initially bare Si(100), with buckled dimers (p(2×2)), then modified (added Br: 10.2 per nm²), recoil ejection of SiBr3 from the surface, kick along the outward normal to the group SiBr3 as a whole, which has 1 Si-Si bond to the surface and whose Si lies 1.15 Å below the highest atom, 1.18 nm² cell at 0 K, one trajectory after a recoil of 2.69 eV
functional: r²SCAN molecular dynamics
magnetic moment enclosed by the atom-centred spheres of the SiBr3 at a simulation time of 39.58 fs: 0.00 μB
magnetic moment enclosed by the atom-centred spheres of the SiBr3 at a simulation time of 83.3 fs: 0.00 μB
magnetic moment enclosed by the atom-centred spheres of the SiBr3 at a simulation time of 150.87 fs: 0.00 μB